Simulation summary

According to r2SCAN+rVV10, the (102) face of tetragonal Pd3SeS2 (P4_2/mmc) has a surface energy of 0.9 J/m^2.